{"compound": "Pca2₁ Hf0.5Zr0.5O2", "system": "(101) film, +2% epitaxial strain, one Hf16Zr16O64 SQS supercell", "method": "r²SCAN+rVV10", "mean net Bader charge of Hf [e]": 2.74, "mean net Bader charge of Zr [e]": 2.69, "mean net Bader charge of O [e]": -1.36}
{"compound": "Pbcn-phase HfO2", "system": "lattice-matched to the polar phase's (111) plane under +3% biaxial strain, in its own preferred orientation by energy", "method": "r²SCAN+rVV10", "mean net Bader charge of Hf [e]": 2.74, "mean net Bader charge of O [e]": -1.37}
{"compound": "antipolar Pbca phase of HfO2 with uncompensated oxygen vacancies at 1.56% of the oxygen sites", "system": "in-plane lattice fixed to that of the (111)-oriented polar phase under +2% biaxial strain, own lowest-energy orientation, Hf32O63 supercell", "method": "r²SCAN+rVV10", "mean net Bader charge of Hf [e]": 2.70, "mean net Bader charge of O [e]": -1.37}
{"compound": "tetragonal HfO2 (P42/nmc) doped with nitrogen on 3.12% of the anion sites, charge-balanced by oxygen vacancies on 1.56% of the O sites", "system": "in-plane lattice fixed to that of the (111)-oriented polar phase under -2% biaxial strain, own lowest-energy orientation, Hf32O61N2 supercell", "method": "r²SCAN+rVV10", "remark": "the tetragonal cell is distorted, and is tetragonal only on average", "mean net Bader charge of Hf [e]": 2.72, "mean net Bader charge of O [e]": -1.37, "mean net Bader charge of N [e]": -1.80}
{"compound": "Hf0.25Zr0.75O2 in the monoclinic P21/c structure with 1.56% O-site vacancies, uncompensated", "system": "stress-free, Zr24Hf8O63 SQS supercell, one configuration", "method": "r²SCAN+rVV10", "mean net Bader charge of Hf [e]": 2.72, "mean net Bader charge of Zr [e]": 2.63, "mean net Bader charge of O [e]": -1.35}
{"compound": "P42/nmc Hf0.75Zr0.25O2 containing 4.69% uncompensated V_O per O site", "system": "stress-free, Hf24Zr8O61 SQS supercell, one configuration", "method": "r²SCAN+rVV10", "mean net Bader charge of Hf [e]": 2.71, "mean net Bader charge of Zr [e]": 2.32, "mean net Bader charge of O [e]": -1.37}
{"compound": "P42/nmc Hf0.75Zr0.25O2 containing 3.12% uncompensated V_O per O site", "system": "stress-free, Hf24Zr8O62 SQS supercell, one configuration", "method": "r²SCAN+rVV10", "mean net Bader charge of Hf [e]": 2.73, "mean net Bader charge of Zr [e]": 2.41, "mean net Bader charge of O [e]": -1.37}
{"compound": "N-doped monoclinic Hf0.5Zr0.5O2 (P21/c) with N on 9.38% of anion sites and charge-compensating vacancies on 4.69% of O sites", "system": "stress-free, Hf16Zr16O55N6 SQS supercell, one configuration", "method": "r²SCAN+rVV10", "mean net Bader charge of Hf [e]": 2.69, "mean net Bader charge of Zr [e]": 2.62, "mean net Bader charge of O [e]": -1.36, "mean net Bader charge of N [e]": -1.74}
{"compound": "P42/nmc HfO2 containing 1.56% uncompensated V_O per O site", "system": "Hf32O63 periodic cell, no epitaxial constraint, relaxed lattice", "method": "r²SCAN+rVV10", "mean net Bader charge of Hf [e]": 2.70, "mean net Bader charge of O [e]": -1.37}
{"compound": "antipolar Pbca phase of Hf0.25Zr0.75O2", "system": "stress-free, Zr24Hf8O64 SQS supercell, one configuration", "method": "r²SCAN+rVV10", "mean net Bader charge of Hf [e]": 2.73, "mean net Bader charge of Zr [e]": 2.69, "mean net Bader charge of O [e]": -1.35}
{"compound": "HfO2 in the monoclinic P21/c structure with 3.12% O-site vacancies, uncompensated", "system": "Hf32O62 periodic cell, no epitaxial constraint, relaxed lattice", "method": "r²SCAN+rVV10", "mean net Bader charge of Hf [e]": 2.64, "mean net Bader charge of O [e]": -1.36}
{"compound": "tetragonal (P42/nmc) Hf0.5Zr0.5O2 with S on 3.12% of the anion sites", "system": "stress-free, Hf16Zr16O62S2 SQS supercell, one configuration", "method": "r²SCAN+rVV10", "remark": "the tetragonal cell is distorted, and is tetragonal only on average", "mean net Bader charge of Hf [e]": 2.72, "mean net Bader charge of Zr [e]": 2.67, "mean net Bader charge of O [e]": -1.35, "mean net Bader charge of S [e]": -1.12}
{"compound": "orthorhombic (oIII, Pca2_1) Hf0.5Zr0.5O2 with 1.56% of its oxygen sites left vacant without charge compensation", "system": "(111) film, +2% epitaxial strain, one Hf16Zr16O63 SQS supercell", "method": "r²SCAN+rVV10", "mean net Bader charge of Hf [e]": 2.73, "mean net Bader charge of Zr [e]": 2.62, "mean net Bader charge of O [e]": -1.36}
{"compound": "N-doped antipolar Pbca Hf0.5Zr0.5O2 (3.12% of anion sites) with charge-compensating vacancies on 1.56% of the O sites", "system": "stress-free, Hf16Zr16O61N2 SQS supercell, one configuration", "method": "r²SCAN+rVV10", "mean net Bader charge of Hf [e]": 2.71, "mean net Bader charge of Zr [e]": 2.68, "mean net Bader charge of O [e]": -1.36, "mean net Bader charge of N [e]": -1.71}
{"compound": "antipolar Pbca phase of Hf0.25Zr0.75O2 with uncompensated oxygen vacancies at 6.25% of the oxygen sites", "system": "stress-free, Zr24Hf8O60 SQS supercell, one configuration", "method": "r²SCAN+rVV10", "mean net Bader charge of Hf [e]": 2.73, "mean net Bader charge of Zr [e]": 2.48, "mean net Bader charge of O [e]": -1.36}
{"compound": "orthorhombic (oIII, Pca2_1) HfO2 with 6.25% of its oxygen sites left vacant without charge compensation", "system": "Hf32O60 periodic cell, no epitaxial constraint, relaxed lattice", "method": "r²SCAN+rVV10", "mean net Bader charge of Hf [e]": 2.57, "mean net Bader charge of O [e]": -1.37}